Computed values

- CH3N(CH2)NH2 adsorbate on the mixed molybdenum/nitrogen termination of beta-Mo2N(001): optB88-vdW//rev-vdW-DF2 (remark: the same calculation in rev-vdW-DF2 missed its lab check) formation energy (against CH4(g), NH3(g) and H2(g)) 1.46 eV
- amorphous In-Ga-Zn oxide (In:Ga:Zn = 1:3:2), O atom (of a hydroxyl; neighbours Ga at 1.85 Å (which has 4 O), Zn at 2.12 Å (5 O); H at 0.968 Å; 0.97 Å from the defect) at interstitial H (charge +1; as a hydroxyl; nearest metals Ga at 2.4 Å, Zn at 2.5 Å, Zn at 2.8 Å, Zn at 2.9 Å and Zn at 2.9 Å): LAK ΔSCF on r²SCAN geometries (remark: a learned potential made the glass; without the cell's charged background, about 0.2 eV higher per unit of positive charge) core-level O 1s binding-energy shift (relative to its element's mean in the defect-free film) 1.72 eV
- reaction OH* → H* + O* on Ni/Si-terminated NiSi(010) (axes b < a < c): harmonic transition-state theory on r²SCAN+rVV10//rev-vdW-DF2 (remark: the same calculation in rev-vdW-DF2 missed its lab check on barriers) log10 of the forward rate constant in s⁻¹ (200 °C) 1.7, log10 of the forward rate constant in s⁻¹ (300 °C) 3.5, log10 of the forward rate constant in s⁻¹ (400 °C) 4.9, log10 of the backward rate constant in s⁻¹ (300 °C, per site at unit coverages) -1.3
- CoSi2 (Fm-3m), Mn migration by the interstitial mechanism: r2SCAN meta-GGA (remark: not checked against measurements) migration barrier (in all three dimensions) 2.88 eV, solution energy at the highest saddle (against bulk Mn) 2.22 eV
- reaction Ti(CH3CH(CH2)CH3)(N(CH3)2)2Cl* → Ti(CH3C(CH2)CH3)(N(CH3)2)2Cl* + H* on Al-terminated Al3Ti(110): rev-vdW-DF2 (remark: this method puts whole depositions too far uphill) reaction energy (each species adsorbed separately) 0.32 eV
- nitrogen substituting for selenium in a free-standing black-phosphorus-like puckered SnSe monolayer: dielectric-dependent range-separated hybrid r²SCAN (remark: the defect holds the carrier little better than the perfect sheet does; an unsure charge correction; a charge is only barely stable; such values missed their lab check) transition level above valence band (-1/-2) 1.98 eV, transition level below conduction band (-1/-2) 0.21 eV, transition level relative to the vacuum level (-1/-2) -3.11 eV
- clean p(2×2)-reconstructed Si(100) surface with asymmetric (buckled) dimers after uptake of 13.5 Br atoms/nm², removal of one surface atom as SiBr4(g), in-plane supercell area: 1.18 nm2: rev-vdW-DF2//r²SCAN+rVV10 (remark: not checked against measurements; a rebuilt layer, which a real surface needn't reach; an upper bound) removal energy (at the easiest site found, with any ligands taken from the surface) 1.16 eV
- Mo (110), bare, tricarbonyl(trimethylenemethane)ruthenium adsorbed on a full inhibitor layer of butylphosphonic acid (bound by BuPO3H2 → PC4H10O3* + ½ H2; 5.9 per nm²), 1.54 nm² periodic slab model: r²SCAN+rVV10 shortest distance from the molecule's O to an inhibitor's H 2.55 Å, height of the precursor's Ru above the undisturbed layer's top heavy atom 3.7 Å, net Bader charge of the adsorbed molecule -0.01 e
- amorphous InGaZnO4 quenched at 270 K/ps, O atom (of a hydroxyl; neighbours Ga at 1.89 Å (which has 4 O), Zn at 2.00 Å (4 O), In at 2.48 Å (6 O); H at 1.017 Å; 1.02 Å from the defect) at interstitial H (charge +1; as a hydroxyl; nearest metals Zn at 2.4 Å, In at 2.6 Å, Ga at 2.6 Å, In at 2.8 Å and In at 2.9 Å): HSE06 on r²SCAN geometries (remark: such values missed their lab check; a learned potential made the glass) quadrupole coupling C_Q of ¹⁷O -4.37 MHz, field-gradient asymmetry η 0.73
- otherwise H-covered Ge(001)-2×1, reaction Si4H10(g) → Si2H5* + Si2H5* (dissociative adsorption) at the two atoms of one dimer (bare Ge and bare Ge), 2.56 nm² cell: HSE06-D3(BJ)//r²SCAN+rVV10 (remark: not checked against measurements) adsorption energy before reaction (negative if bound) -0.92 eV, reaction energy (from the separated reactants to the product) -2.66 eV
- amorphous SiO2 with a methylated surface, used as a model of SiOCH, having 2.8 Si-CH3 and 1.4 OH per square nanometer, reaction Ru(tmm)(CO)3 → Ru(tmm)(CO)2* + CO (Ru(tmm)(CO)3 = tricarbonyl(trimethylenemethane)ruthenium) at a full inhibitor layer of butyltrihydroxysilane (bound by Si(nBu)(OH)3 → SiC4H11O3* + H*; 2.8 per nm²), 1.45 nm² supercell, gas pressure 10 Pa: transition-state theory on rev-vdW-DF2//r²SCAN+rVV10 (remark: not checked against measurements; a surface atom is drawn up, over an unknown barrier; an unconfirmed saddle; one patch of a glass that a learned potential made; the slab may have a lower form; with estimated vibrations) log10 of the net rate per site in s⁻¹, ignoring competing reactions (150 °C) -21.2, log10 of the net rate per site in s⁻¹, ignoring competing reactions (250 °C) -17.3, log10 of the net rate per site in s⁻¹, ignoring competing reactions (350 °C) -14.6
- gas-phase reaction GaH2(SiH3) → GaH + SiH4: transition-state theory on CCSD(T)//PBE0-D3(BJ) (remark: not checked against measurements) log10 of the high-pressure rate constant in s⁻¹ (200 °C) -4.5, log10 of the high-pressure rate constant in s⁻¹ (300 °C) -1.5, log10 of the high-pressure rate constant in s⁻¹ (400 °C) 0.5